First-principles data

Task: estimate the PBEsol result for the PtSiS(100) surface in Pca2_1, No. 29 (slab thickness = 5.8 Å).
Answer: surface energy 0.67 J m⁻²

Task: estimate the LDA result for the (100) surface of BaPtZn3 in I4mm (8.8 Å film) (remark: doubtful: it includes the strain energy of another functional's geometry).
Answer: surface energy 1.08 J m⁻²

Q: What does PBEsol give for a slab model of the (11-20) surface of Y2PtTe (roughly 10 angstroms thick, using the ordered phase's crystallographic axes)?
A: The electron work function is 3.47 eV.

Task: estimate the r2SCAN+rVV10 result for N substituting for O (3-fold site) in SrCu2O3 in Cmmm (1 in 18).
Answer: density of states N(E) averaged over approximately EF ± 0.4 eV 0.323 states/eV per atom

Task: estimate the LDA result for KHCl2 in C2/m.
Answer: calculated band gap 5.08 eV

Task: estimate the LDA result for AgGaP2SeS5 in P1, No. 1 (remark: doubtful: it includes the strain energy of another functional's geometry).
Answer: E_mix (ref. AgGaP2S6 and AgGaP2Se6, both C2) 1.287 meV per atom

Task: estimate the HSE06 result for the ZrAuZn2(110) surface in F-43m, No. 216 (slab thickness = 6.8 Å).
Answer: electron work function 4.19 eV

Q: What does r2SCAN+rVV10 give for Hg substituting for Cd (next to 1 S and 3 Se) in Mg2Cd2S3Se in R3m (1 in 8)?
A: The calculated widest DOS gap near the Fermi level EF is 1.540 eV and the calculated ε(lowest unoccupied) − ε(highest occupied) is 1.540 eV.

Task: estimate the PBEsol result for Au7In6Sn2 in R3.
Answer: density of states N(E) averaged over approximately EF ± 0.4 eV 0.380 states/eV per atom

Q: What does HISS give for the Hf3Al2(100) surface in P4_2/mnm, No. 136 (slab thickness = 11.2 Å)?
A: The density of states N(E) averaged over approximately EF ± 0.2 eV is 0.698 states/eV per atom.

Q: What does r2SCAN+D3(BJ)+SOC give for the HgZnS2(010) surface in Pmn2_1, No. 31 (slab thickness = 8.0 Å) (remark: doubtful: it includes the strain energy of another functional's geometry)?
A: The surface energy is 0.41 J m⁻².

Q: What does HSE06 give for a Mg-on-Nb substitution (Mg_Nb) (site 2 of 2) in monoclinic niobium ditelluride (sublattice concentration 1/9) (remark: doubtful: it includes the strain energy of another functional's geometry)?
A: The ΔE_sub is 1.32 eV.

Q: What does r2SCAN give for the BaCaZn(101) surface in P4/nmm, No. 129 (slab thickness = 11.1 Å)?
A: The surface energy is 0.58 J m⁻².

Task: estimate the r2SCAN+SOC result for Tm2Pd2In in P4/mbm, No. 127.
Answer: calculated band gap 0.00 eV

Task: estimate the r2SCAN result for HfZr2N in Cmc2_1, No. 36.
Answer: formation enthalpy -1.04 eV atom⁻¹

Q: What does r2SCAN give for a Cl-on-F substitution (Cl_F) (site 2 of 3) in Pd2F5 in P-1, No. 2 (sublattice concentration 1/20) (remark: doubtful: it includes the strain energy of another functional's geometry)?
A: The ΔE_sub is 1.28 eV.

Task: estimate the PBEsol result for a Mo-on-Zr substitution (Mo_Zr) (8-fold site) in Zr5Si3N in P6_3/mcm, No. 193 (sublattice concentration 1/20).
Answer: density of states N(E) averaged over approximately EF ± 0.4 eV 0.398 states/eV per atom

Q: What does r2SCAN give for neutral interstitial C (C_i) in HfZr3 in Pmm2, No. 25 (32-atom simulation cell)?
A: The density of states N(E) averaged over approximately EF ± 0.4 eV is 0.867 states/eV per atom.

Task: estimate the r2SCAN result for Ti12AlCd3P2 in P-6.
Answer: density ρ 5.409 g/cm3, nearest-neighbor distance averaged over all atoms 2.630 Å, a 7.330 Å, c-axis lattice parameter 6.601 Å, average distance between Cd and its 11 nearest neighbours 2.927 Å and average distance between Al and its 11 nearest neighbours 2.871 Å

Q: What does PBEsol give for the Mn3FeNi2(110) surface in P4/mmm, No. 123 (slab thickness = 8.1 Å) (remark: doubtful)?
A: The nearest-neighbor distance averaged over all atoms is 2.387 Å, the slab thickness between the outermost nuclei is 6.337 Å and the minimum interatomic distance is 2.277 Å.

Q: What does r2SCAN+SOC give for a neutral C self-interstitial (C_i) in Ta2VMoC2 in P3m1, No. 156 (24-atom simulation cell, with respect to the elemental phases) (remark: doubtful: it includes the strain energy of another functional's geometry)?
A: The defect formation enthalpy ΔHf is -0.18 eV.

Q: What does mBEEF give for Ca2Pt2In3Sn in Cm, No. 8?
A: The density of states N(E) averaged over approximately EF ± 0.4 eV is 0.346 states/eV per atom.

Task: estimate the r2SCAN result for a slab model of the (10-11) surface of HfB2 (hafnium diboride) (~15 Å thick, outermost Hf replaced by Zr).
Answer: density of states N(E) averaged over approximately EF ± 0.2 eV 0.168 states/eV per atom

Q: What does r2SCAN give for ZrSc17As6P9S3 in P1, No. 1?
A: The a is 8.467 Å, the b-axis length is 10.01 Å and the c-axis lattice parameter is 10.01 Å.

Q: What does PBEsol give for the GdO2(010) surface in C2/m, No. 12 (slab thickness = 3.9 Å)?
A: The surface energy is 1.11 J m⁻².

Q: What does GAM give for the K2CaBr4(100) surface in C2/m, No. 12 (slab thickness = 6.1 Å)?
A: The calculated band gap is 4.02 eV.

Q: What does HSE06 give for the (100) surface of LaBiTe in Pnma (8.0 Å film)?
A: The calculated band gap is 0.00 eV.

Task: estimate the PBEsol result for the MnRhNiAl(110) surface in F-43m, No. 216 (slab thickness = 6.2 Å).
Answer: nearest-neighbor distance averaged over all atoms 2.481 Å, slab thickness between the outermost nuclei 4.299 Å and minimum interatomic distance 2.403 Å

Task: estimate the PBEsol result for the neutral Pd vacancy (V_Pd) in CoPdSi4 in R-3m, No. 166 (24-atom simulation cell, with respect to the elemental phases).
Answer: defect formation enthalpy ΔHf 2.57 eV

Task: estimate the HISS result for the RbHgF2Br(110) surface in P2_1/m, No. 11 (slab thickness = 15.6 Å).
Answer: EA 3.66 eV

Task: estimate the rVV10 result for the neutral Te vacancy (V_Te) (site 1 of 3) in TaW3Se5Te3 in P3m1, No. 156 (48-atom simulation cell) (remark: doubtful: the cells may differ in a second way, such as a distortion that only some of them made, so their differences needn't come from the stated change).
Answer: density of states N(E) averaged over approximately EF ± 0.4 eV 0.332 states/eV per atom

Task: estimate the HSE06 result for a N-on-S substitution (N_S) (site 8 of 9) in a sheet of W2Mo3S9Se (x_N = 11.1%).
Answer: calculated widest DOS gap near the Fermi level EF 0.405 eV and calculated ε(lowest unoccupied) − ε(highest occupied) 0.000 eV